Task: estimate the GGA-PBE result for the (110) Ge surface (Ia-3, No. 206) (5.0 Å film, hydrogen-capped).
Answer: electron affinity (EA) 3.6 eV

Q: What does r²SCAN give for a neutral tungsten vacancy in W<sub>2</sub>MoCrN<sub>4</sub> (P-3m1, No. 164) (32-atom cell, from the pure elements) (remark: doubtful)?
A: The defect formation enthalpy ΔH<sub>f</sub> is -1.3 eV.

Task: estimate the rev-vdW-DF2 result for a sheet of BN (P-6m2, No. 187) (3 layers) (remark: without LO-TO splitting).
Answer: maximum zone-center phonon frequency (no LO-TO splitting) 1344 cm-1

Task: estimate the GGA-PBE result for neutral antisite zirconium on the ruthenium sublattice in CsCl-type ZrRu (32-atom cell).
Answer: average outward relaxation of the first-neighbor shell around the defect 0.056 angstrom and largest displacement of a host atom 0.056 angstrom

Q: What does GGA-PBE give for TiNbSi4 (P21/m)?
A: The mean density of states in a window of roughly ±0.4 eV centred on E<sub>F</sub> is 0.394 states/eV per atom.

Task: estimate the PET-OMAD-S (machine-learned potential) result for Hg<sub>3</sub>ZnS<sub>2</sub>Te<sub>2</sub> (Cm, No. 8).
Answer: formation energy per atom -0.2 eV/atom

Task: estimate the GGA-PBEsol result for the (010) Ba<sub>3</sub>Al<sub>2</sub>Si<sub>2</sub> surface (Immm, No. 71) (12.5 Å film).
Answer: workfunction 3.1 eV

Q: What does GGA-PBE give for a neutral cadmium vacancy in wurtzite CdSe (36-atom cell, Cd-rich) (remark: doubtful)?
A: The defect formation enthalpy ΔH<sub>f</sub> is 3.4 eV.

Task: estimate the GGA-PBEsol result for a (001) film of Ag<sub>2</sub>In<sub>5</sub> (about 7 Å thick ({210} on the underlying cubic axes)).
Answer: unit-cell parameter a 4.346 angstrom, b-axis lattice constant 10.07 angstrom, nearest-neighbor distance averaged over all atoms 2.923 angstrom and height difference Δz between the highest and lowest atoms 6.376 angstrom

Task: estimate the PBE+D3(BJ) result for TeCrO6 (Pm, No. 6).
Answer: formation energy per atom -1.1 eV/atom

Q: What does PET-OMat-S (machine-learned potential) give for a neutral Cu-on-Co antisite in CoCu (P-6m2) (36-atom cell, Cu-rich)?
A: The defect formation enthalpy ΔH<sub>f</sub> is 0.2 eV.

Task: estimate the HSE result for half-Heusler YAuSn.
Answer: calculated E<sub>g</sub> 0.2 eV

Task: estimate the LDA result for the (100) t-HfO<sub>2</sub> surface (8.9 Å film).
Answer: surface energy per unit area 1.8 J/m^2

Q: What does AM05 give for a neutral germanium vacancy (site 8 of 9) in SnGe<sub>9</sub> (Cm, No. 8) (30-atom cell)?
A: The mean density of states in a window of roughly ±0.4 eV centred on E<sub>F</sub> is 0.230 states/eV per atom.

Task: estimate the LDA result for the (010) surface of Ta2O5 (Cmmm) (12.9 Å film).
Answer: nearest-neighbor distance averaged over all atoms 1.918 angstrom, geometric slab thickness excluding atomic radii 10.94 angstrom and min. internuclear distance 1.870 angstrom

Task: estimate the GGA-PBEsol result for a neutral Te-on-Sc antisite in a sheet of ScGeSbTe4 (28-atom cell).
Answer: height difference Δz between the highest and lowest atoms 10.62 angstrom, average outward relaxation of the first-neighbor shell around the defect -0.017 angstrom and largest displacement of a host atom 1.147 angstrom